Relaxed structures from a DFT study of interstitial N next to interstitial N in GaN (P63mc)

They can include metastable forms, forms that only their symmetry keeps from distorting, and reference structures, such as a clean host or a free molecule. Many lattices were held, and may come from another functional. Learned potentials proposed many of the starting structures, and made any amorphous part.

A supercell with the defect (36 Ga and 38 N atoms, charge +1, net moment 1 μB), relaxed in r2SCAN:
74
Lattice="-7.9599 2.7574 5.1846 7.9599 -2.7574 5.1846 4.7759 8.2721 5.1846" pbc="T T T"
N -0.057 1.931 1.954
Ga -1.602 0.937 2.582
Ga 1.533 1.051 2.609
N -1.515 0.901 4.517
N 1.616 0.916 4.542
N 4.783 0.922 4.547
N -0.013 3.683 4.549
N 3.192 3.673 4.545
N 6.379 -1.838 4.575
N -3.186 3.651 4.559
Ga 4.781 -0.895 5.209
Ga 0.032 1.847 5.169
Ga 3.206 1.845 5.176
Ga -3.008 1.854 5.244
Ga 6.332 1.889 5.191
Ga -1.602 4.605 5.191
Ga 1.587 4.572 5.186
Ga 4.77 4.647 5.177
Ga 2.972 7.349 5.207
N 5.934 7.617 6.947
N 3.226 1.849 7.119
N 0.054 1.862 7.104
N 6.347 1.875 7.139
N -4.773 4.549 7.138
N -1.597 4.605 7.136
N 1.6 4.586 7.129
N 4.785 4.634 7.127
N 3.09 7.369 7.143
N 4.762 -0.91 7.153
N -2.979 1.824 7.181
N 8.037 4.472 7.151
N -0.025 7.353 7.156
Ga 1.632 0.97 7.712
Ga -1.45 0.894 7.803
Ga 4.787 0.926 7.79
Ga 7.935 0.982 7.792
Ga 9.612 3.585 7.787
Ga -3.163 3.654 7.787
Ga -0.001 3.693 7.761
Ga 3.196 3.676 7.766
Ga 6.368 3.703 7.782
Ga -4.758 6.394 7.783
Ga -1.608 6.432 7.783
Ga 1.551 6.408 7.784
Ga 4.651 6.431 7.797
Ga 0.016 9.18 7.792
Ga 8.328 6.239 7.859
N 1.504 1.126 9.643
N -3.509 9.161 9.602
N 3.196 3.633 9.714
N 9.436 3.644 9.725
N 6.334 3.674 9.723
N -0.037 3.776 9.71
N 1.658 6.357 9.716
N 4.79 6.425 9.732
N 7.983 6.421 9.735
N -1.599 6.48 9.732
N 0.278 9.04 9.804
Ga -2.328 10.488 10.152
Ga 3.178 1.801 10.375
Ga -0.073 2.003 10.388
Ga 1.625 4.545 10.365
Ga 4.755 4.574 10.355
Ga 7.892 4.575 10.395
Ga 0.076 7.176 10.403
Ga 6.379 7.349 10.355
Ga 3.193 7.352 10.352
N -0.867 9.401 10.52
N -0.78 9.819 11.806
N 1.621 4.536 12.316
N 4.768 4.563 12.298
N 3.175 7.355 12.287
N 6.376 7.346 12.363
Ga 4.732 6.395 12.874

A supercell with the defect (36 Ga and 38 N atoms, charge +1, net moment 1 μB), relaxed in HSE06:
74
Lattice="-7.9599 2.7574 5.1846 7.9599 -2.7574 5.1846 4.7759 8.2721 5.1846" pbc="T T T"
N -0.057 1.929 1.953
Ga -1.602 0.937 2.582
Ga 1.532 1.048 2.606
N -1.516 0.901 4.518
N 1.616 0.916 4.541
N 4.782 0.922 4.548
N -0.013 3.683 4.548
N 3.191 3.673 4.544
N 6.379 -1.837 4.575
N -3.188 3.65 4.56
Ga 4.78 -0.895 5.209
Ga 0.032 1.847 5.167
Ga 3.205 1.846 5.175
Ga -3.007 1.852 5.242
Ga 6.332 1.889 5.19
Ga -1.602 4.605 5.19
Ga 1.586 4.573 5.185
Ga 4.768 4.646 5.177
Ga 2.975 7.349 5.206
N 5.942 7.612 6.949
N 3.223 1.849 7.119
N 0.051 1.862 7.104
N 6.346 1.873 7.14
N -4.775 4.549 7.137
N -1.598 4.605 7.136
N 1.599 4.587 7.129
N 4.784 4.634 7.128
N 3.09 7.369 7.142
N 4.761 -0.911 7.154
N -2.983 1.824 7.18
N 8.038 4.469 7.152
N -0.024 7.353 7.157
Ga 1.629 0.972 7.711
Ga -1.453 0.896 7.8
Ga 4.785 0.926 7.789
Ga 7.935 0.979 7.79
Ga 9.611 3.584 7.785
Ga -3.164 3.654 7.786
Ga -0.002 3.693 7.76
Ga 3.195 3.676 7.765
Ga 6.368 3.7 7.782
Ga -4.759 6.394 7.78
Ga -1.607 6.433 7.783
Ga 1.553 6.408 7.782
Ga 4.651 6.432 7.794
Ga 0.016 9.179 7.791
Ga 8.329 6.236 7.859
N 1.499 1.126 9.642
N -3.499 9.167 9.607
N 3.197 3.636 9.715
N 9.441 3.645 9.726
N 6.336 3.674 9.724
N -0.037 3.775 9.711
N 1.656 6.359 9.716
N 4.791 6.426 9.731
N 7.984 6.42 9.733
N -1.598 6.481 9.734
N 0.273 9.041 9.814
Ga -2.32 10.489 10.155
Ga 3.176 1.803 10.373
Ga -0.074 2.005 10.387
Ga 1.625 4.547 10.363
Ga 4.757 4.574 10.354
Ga 7.895 4.573 10.393
Ga 0.078 7.177 10.403
Ga 6.38 7.349 10.354
Ga 3.194 7.35 10.352
N -0.855 9.425 10.525
N -0.788 9.799 11.81
N 1.62 4.535 12.315
N 4.768 4.564 12.299
N 3.176 7.354 12.289
N 6.377 7.346 12.365
Ga 4.731 6.396 12.876

A supercell with the defect (36 Ga and 38 N atoms, charge +1, net moment 1 μB), relaxed in PBEsol:
74
Lattice="-7.9599 2.7574 5.1846 7.9599 -2.7574 5.1846 4.7759 8.2721 5.1846" pbc="T T T"
N -0.057 1.931 1.954
Ga -1.602 0.938 2.583
Ga 1.532 1.053 2.611
N -1.516 0.901 4.517
N 1.616 0.917 4.543
N 4.782 0.922 4.547
N -0.012 3.684 4.548
N 3.194 3.674 4.545
N 6.379 -1.837 4.575
N -3.185 3.65 4.559
Ga 4.78 -0.896 5.21
Ga 0.031 1.847 5.169
Ga 3.206 1.846 5.176
Ga -3.008 1.853 5.244
Ga 6.332 1.888 5.191
Ga -1.601 4.605 5.191
Ga 1.588 4.572 5.186
Ga 4.773 4.647 5.179
Ga 2.971 7.35 5.207
N 5.941 7.618 6.948
N 3.227 1.85 7.118
N 0.053 1.862 7.104
N 6.347 1.875 7.139
N -4.773 4.55 7.139
N 8.036 4.472 7.148
N -1.598 4.604 7.136
N 1.601 4.586 7.129
N 4.785 4.634 7.128
N 3.092 7.37 7.142
N 4.762 -0.91 7.154
N -2.978 1.823 7.181
N -0.024 7.352 7.157
Ga 1.632 0.972 7.711
Ga -1.449 0.894 7.803
Ga 4.787 0.926 7.791
Ga 7.935 0.983 7.792
Ga 9.61 3.587 7.787
Ga -3.164 3.653 7.787
Ga -0.001 3.693 7.761
Ga 3.196 3.677 7.767
Ga 6.368 3.702 7.783
Ga -4.758 6.395 7.783
Ga -1.607 6.431 7.783
Ga 1.553 6.408 7.782
Ga 4.653 6.433 7.796
Ga 0.015 9.18 7.791
Ga 8.326 6.24 7.86
N 1.505 1.126 9.641
N -3.511 9.159 9.6
N 3.196 3.631 9.715
N 9.435 3.645 9.724
N 6.334 3.674 9.723
N -0.036 3.776 9.71
N 1.659 6.356 9.714
N 4.79 6.425 9.732
N 7.983 6.42 9.736
N -1.598 6.478 9.732
N 0.269 9.043 9.808
Ga -2.33 10.487 10.148
Ga 3.178 1.799 10.377
Ga -0.072 2.003 10.388
Ga 1.626 4.544 10.365
Ga 4.755 4.573 10.355
Ga 7.892 4.574 10.395
Ga 0.077 7.172 10.401
Ga 6.379 7.349 10.355
Ga 3.193 7.351 10.352
N -0.868 9.4 10.523
N -0.779 9.823 11.807
N 1.621 4.536 12.315
N 4.769 4.562 12.297
N 3.174 7.355 12.286
N 6.375 7.346 12.362
Ga 4.73 6.395 12.873

A supercell with the defect (36 Ga and 38 N atoms, charge +1, net moment 1 μB), relaxed in RPBE:
74
Lattice="-7.9599 2.7574 5.1846 7.9599 -2.7574 5.1846 4.7759 8.2721 5.1846" pbc="T T T"
N -0.058 1.935 1.956
Ga -1.601 0.938 2.581
Ga 1.533 1.055 2.613
N -1.515 0.901 4.515
N 1.618 0.915 4.545
N 4.783 0.92 4.547
N -0.012 3.684 4.55
N 3.195 3.673 4.547
N 6.383 -1.839 4.579
N -3.185 3.648 4.559
Ga 4.781 -0.896 5.21
Ga 0.032 1.847 5.168
Ga 3.207 1.845 5.176
Ga -3.008 1.853 5.247
Ga 6.33 1.89 5.192
Ga -1.602 4.605 5.191
Ga 1.589 4.571 5.186
Ga 4.775 4.649 5.18
Ga 2.963 7.348 5.211
N 5.935 7.622 6.945
N 3.231 1.85 7.118
N 0.056 1.862 7.104
N 6.347 1.877 7.139
N -4.771 4.548 7.141
N 8.034 4.474 7.149
N -1.597 4.604 7.136
N 1.602 4.585 7.129
N 4.786 4.634 7.128
N 3.091 7.369 7.145
N 4.761 -0.91 7.153
N -2.973 1.823 7.185
N -0.025 7.354 7.157
Ga 1.637 0.971 7.71
Ga -1.443 0.891 7.807
Ga 4.79 0.925 7.792
Ga 7.935 0.987 7.794
Ga 9.613 3.586 7.787
Ga -3.163 3.652 7.788
Ga -0.001 3.692 7.76
Ga 3.198 3.676 7.767
Ga 6.368 3.704 7.783
Ga -4.756 6.393 7.785
Ga -1.607 6.431 7.783
Ga 1.55 6.407 7.783
Ga 4.655 6.431 7.799
Ga 0.013 9.181 7.792
Ga 8.327 6.241 7.861
N 1.508 1.129 9.641
N -3.523 9.153 9.595
N 3.197 3.627 9.714
N 9.427 3.643 9.724
N 6.331 3.673 9.722
N -0.037 3.78 9.708
N 1.661 6.354 9.714
N 4.792 6.425 9.734
N 7.98 6.423 9.736
N -1.599 6.48 9.731
N 0.274 9.043 9.798
Ga -2.342 10.49 10.139
Ga 3.193 7.353 10.35
Ga 3.18 1.794 10.38
Ga -0.071 2.008 10.391
Ga 1.627 4.542 10.366
Ga 4.752 4.572 10.354
Ga 7.887 4.576 10.396
Ga 0.077 7.171 10.401
Ga 6.378 7.35 10.358
N -0.878 9.386 10.517
N -0.772 9.841 11.796
N 1.623 4.535 12.316
N 4.769 4.56 12.296
N 3.173 7.357 12.284
N 6.375 7.346 12.365
Ga 4.731 6.393 12.868
